SrPd2GeP (I4mm) by LDA (VWN) => theoretical energy band gap 0.0 eV
La2AuSi (Amm2) by hybrid DFT (HSE06) => theoretical energy band gap 0.0 eV